1. splitting of adsorbed N(CH3)2 into adsorbed CH3NCH2 and one hydrogen adatom on the nitrogen-terminated (10-11) plane of epsilon-phase TaN: r²SCAN+rVV10//rev-vdW-DF2 (remark: the same calculation in rev-vdW-DF2 missed its lab check) E_a from the adsorbed reactant 1.02 eV
2. reaction Si2H6* → 2 SiH3* on Si-terminated C54-TiSi2(111) precovered with 3.7 N(CH3)2 per nm², surface cell area 1.36 nm²: r²SCAN+rVV10//rev-vdW-DF2 (remark: the same calculation in rev-vdW-DF2 missed its lab check on clean surfaces' barriers; an adsorbed state may be short-lived; it may split as it lands; the layer rearranges into a higher form than its reference, and a lower one may exist) E_a from the adsorbed reactant 0.75 eV
3. the reaction Ni(iPr-amd)* → Ni* + iPr-amd* on Ni-terminated δ-Ni2Si(100) (axes b < a < c), iPr-amd: N,N'-diisopropylacetamidinate: rev-vdW-DF2 (remark: this method missed its lab check) E_a from the adsorbed reactant 0.52 eV
4. reaction Mo((CH3)3CNH2)((CH3)3CN)(NH2)* → Mo((CH3)3CN)(NH2)* + (CH3)3CNH2* on Mo/N-terminated β-Mo2N(001): rev-vdW-DF2 (remark: this method missed its lab check; the saddle is mainly another motion than the bond's breaking) E_a from the adsorbed reactant 0.57 eV
5. the reaction EtCpH* → (EtCp)* + H* on Si-terminated IrSi(011) (axes b < a < c), EtCpH: 1-ethylcyclopentadiene: optB88-vdW//rev-vdW-DF2 (remark: the same calculation in rev-vdW-DF2 missed its lab check) E_a from the adsorbed reactant 0.85 eV, energy of the activated complex relative to the reactant in the gas phase -1.03 eV
6. elementary step cyclo[CH2CH2CH2CH2CH2CH]* → cyclo[CH2CH2CH2CH2CHCH]* + H* on the W(110) surface: rev-vdW-DF2 (remark: this method missed its lab check) E_a from the adsorbed reactant 0.21 eV
7. reaction TiCpCl3* → TiCl3* + (Cp)* on Al-terminated Al3Ti(110): r²SCAN+rVV10//rev-vdW-DF2 (remark: the same calculation in rev-vdW-DF2 missed its lab check; may include the slab's own magnetism; only an estimate, as no saddle converged) E_a from the adsorbed reactant 0.78 eV, energy of the activated complex relative to the reactant in the gas phase -0.35 eV
8. reaction Ni(iPr-amd)* → Ni(CH3CH(CH3)NC(CH2)NCH(CH3)CH3)* + H* on Si-terminated NiSi2(111), iPr-amd: N,N'-diisopropylacetamidinate: rev-vdW-DF2 (remark: this method missed its lab check; the barrier may be too low, as DFT didn't follow the whole path) E_a from the adsorbed reactant 1.50 eV
9. AlHBr2(ads) → AlBr2(ads) + H(ads) on Al-terminated Al3Ta(110): RPBE//rev-vdW-DF2 (remark: the top lies below the separated reactants or products) E_a from the adsorbed reactant 0.55 eV, energy of the activated complex relative to the reactant in the gas phase -1.06 eV
10. BH(a) → B(a) + H(a) dissociation step on the Mo(110) facet: optB88-vdW//rev-vdW-DF2 (remark: the same calculation in rev-vdW-DF2 missed its lab check) E_a from the adsorbed reactant 0.47 eV
11. loss of CH3CH(CH2)CH3 from Ti(CH3CH(CH2)CH3)(CH3)Cl2* to form Ti(CH3)Cl2* + CH3CH(CH2)CH3* on γ-TiAl(110) (Al-terminated): rev-vdW-DF2 (remark: this method missed its lab check; the saddle has no imaginary mode on a rigid slab) E_a from the adsorbed reactant 0.63 eV
12. the reaction cyclo[CH(O)CHCHCHCH]* → (Cp)* + O* on Ir(111): rev-vdW-DF2 (remark: this method missed its lab check) E_a from the adsorbed reactant 1.03 eV
13. dissociation of adsorbed CCH2CH2CCCH2CHC into adsorbed CCH2CH2CCCHCHC and H on Ru(0001): optB88-vdW//rev-vdW-DF2 (remark: the same calculation in rev-vdW-DF2 missed its lab check) E_a from the adsorbed reactant 0.84 eV
14. SiHF3(ads) → SiF3(ads) + H(ads) on Si-terminated CoSi2(111): RPBE//rev-vdW-DF2 (remark: DFT didn't follow the whole path) E_a from the adsorbed reactant 0.70 eV, energy of the activated complex relative to the reactant in the gas phase 0.79 eV
15. *SiICH3 → *CH3 + *SiI on the Si-terminated (110) facet of Mo3Si: RPBE//rev-vdW-DF2 E_a from the adsorbed reactant 1.53 eV
16. NCH2CHN(a) → CH2CHN(a) + N(a) on NiAl(110)-Al/Ni: rev-vdW-DF2 (remark: this method missed its lab check) E_a from the adsorbed reactant 1.41 eV
17. the reaction AlH2(EtCp)* → AlH2* + (EtCp)* on Al-terminated RuAl(100): r²SCAN+rVV10//rev-vdW-DF2 (remark: the same calculation in rev-vdW-DF2 missed its lab check) E_a from the adsorbed reactant 0.90 eV, energy of the activated complex relative to the reactant in the gas phase -1.94 eV
18. surface decomposition of CH3C(CH2)CH3* to CH3C(CH2)CH2* + H* on the Si termination of tetragonal-phase WSi2(112): rev-vdW-DF2 (remark: this method missed its lab check) E_a from the adsorbed reactant 0.66 eV, energy of the activated complex relative to the reactant in the gas phase -0.59 eV
19. elementary step CHC(O)O* + * → CO2* + CH* on Rh(211): rev-vdW-DF2 (remark: this method missed its lab check) E_a from the adsorbed reactant 0.69 eV
20. surface reaction cyclo[CH(SiH2)CHCHCHCH](ads) → cyclo[CH(SiH)CHCHCHCH](ads) + H(ads) on CoSi(100) with mixed Co/Si termination: rev-vdW-DF2 (remark: this method missed its lab check; the top lies below the separated reactants or products) E_a from the adsorbed reactant 0.28 eV
21. the reaction SiFI* → SiI* + F* on Si-terminated NbSi2(10-12): r²SCAN+rVV10//rev-vdW-DF2 (remark: the same calculation in rev-vdW-DF2 missed its lab check; the surface itself rearranges) E_a from the adsorbed reactant 0.51 eV
22. dissociation of adsorbed C2H5 into adsorbed CH3CH and H on Ni(111): r²SCAN+rVV10//rev-vdW-DF2 (remark: the same calculation in rev-vdW-DF2 missed its lab check) E_a from the adsorbed reactant 0.50 eV
23. CH3N(a) → CH3(a) + N(a) on NiSi(111)-Ni/Si: r²SCAN+rVV10//rev-vdW-DF2 (remark: the same calculation in rev-vdW-DF2 missed its lab check) E_a from the adsorbed reactant 2.29 eV
24. dissociation of adsorbed BH2 into adsorbed BH and H on Co(0001): RPBE//rev-vdW-DF2 E_a from the adsorbed reactant 0.18 eV